First-principles data

Li2TlBi [Fm-3m], (111)-oriented surface by r2SCAN+rVV10 -> surface energy 0.47 J/m²
BiIn3Te4 [I4/mmm], (100)-oriented surface by r2SCAN+rVV10 -> surface energy 0.38 J/m²
Ra2Nb5O9 [P4/mmm], (001)-oriented surface by r2SCAN -> surface energy 1.03 J/m²
MgV47N24 [Cm], (111) surface by PBEsol -> surface energy 2.98 J/m²